Calculated properties

When Ti3In2Ga (space group Cmmm) is calculated with r2SCAN meta-GGA, the log moment slope with log volume is 5.94 and the hydrostatic bulk modulus is 100 GPa.
When Bi₁₁Co₂O₂₀ (space group P1, triclinic) is calculated with r2SCAN meta-GGA, the Curie Weiss temperature is -475 K.
When ScAgSb₂ (space group P4/nmm, tetragonal) is calculated with r2SCAN meta-GGA, the electrons per atom (filled shells, Sc 3d) is 1.9, the band centre from the Fermi level (filled shells, Sc 3d) is -1.97 eV, the electrons per atom (filled shells, Ag 4d) is 9.8, the band centre from the Fermi level (filled shells, Ag 4d) is -4.92 eV, the electrons per atom (filled shells, Sb 5s) is 1.7 and the band centre from the Fermi level (filled shells, Sb 5s) is -9.46 eV.
When VFe₃Ni₄ (space group I4/mmm, tetragonal) is calculated with r2SCAN meta-GGA, the log moment slope with log volume is 0.87 and the hydrostatic bulk modulus is 192 GPa.
We ran r2SCAN+rVV10 on C₂₆H₂₈CoN₄O₁₂ (space group P1̄, triclinic) and found that its bulk modulus is 20 GPa.
When Tl₂Pt₅S₆ (space group P2₁/c, monoclinic) is calculated with r2SCAN meta-GGA, the mean electron effective mass is 0.89 m_e.
When Sc₂Mn₂Sn₂C (space group C2/m, monoclinic) is calculated with r2SCAN meta-GGA, the electrons per atom (filled shells, Sn 5p) is 3.1, the band centre from the Fermi level (filled shells, Sn 5p) is -2.91 eV, the electrons per atom (filled shells, C 2p) is 3.5 and the band centre from the Fermi level (filled shells, C 2p) is -3.49 eV.
We ran r2SCAN with spin–orbit coupling on K₂BiMoO₄(PO₄) (space group Ibca, orthorhombic) and found that its valence spin splitting is 0.00 meV, its valence spin splitting coefficient α is 0.00 eV Å, its conduction spin splitting is 0.00 meV and its conduction spin splitting coefficient α is 0.00 eV Å.
We ran r2SCAN meta-GGA on Co₂NiIr (space group I4̄m2, tetragonal) and found that its plasma frequency is 5.64 eV, its rms Fermi velocity is 4.65 ×10⁵ m/s, its resistivity times mean free path is 8.36 ×10⁻¹⁶ Ω m², its lowest plasma frequency is 5.50 eV, its highest plasma frequency is 5.71 eV and its resistivity times mean free path along best axis is 8.35 ×10⁻¹⁶ Ω m².
We ran r2SCAN meta-GGA on Ca₃SbBO₃ (space group P6₃/mmc, hexagonal) and found that its electron mass (in the ab plane) is 0.59 m_e and its electron mass (along c) is 1.9 m_e.
When Rb₄Y₃UTe₈ (space group R3̄m, rhombohedral) is calculated with r2SCAN+rVV10 shifted to the HSE06 gap, the refractive index at 589 nm (across c) is 2.41 and the refractive index at 589 nm (along c) is 2.36.
We ran r2SCAN+rVV10 on Ba₂SrB₂S₆ (space group C2/m, monoclinic) and found that its energy above hull is 43 meV/atom, its cohesive energy is 5.03 eV/atom and its density is 3.50 g/cm³.
When Pd₆AuGa₂ (space group Fmmm, orthorhombic) is calculated with r2SCAN meta-GGA, the colour CIELAB (L*) is 81, the colour CIELAB (a*) is 1, the colour CIELAB (b*) is 6 and the colour CIELAB (C*) is 6.
We ran r2SCAN shifted to the HSE06 gap on SrPaMoO₆ (space group P3̄1c, trigonal) and found that its refractive index at long wavelengths is 2.14, its electronic permittivity is 4.59, its refractive index at 589 nm is 2.00, its birefringence at long wavelengths is 0.270, its birefringence at 589 nm is 0.484 and its onset of direct absorption at 1 per μm is 1.53 eV.
We ran r2SCAN meta-GGA on Lu₄PuN₅ (space group I4/mmm, tetragonal) and found that its nearest neighbours (Lu–N) is 2.32 Å and its nearest neighbours (Pu–N) is 2.39 Å.
When MgZr₂Pt₉ (space group P4/mmm, tetragonal) is calculated with r2SCAN meta-GGA, the bulk modulus is 227 GPa.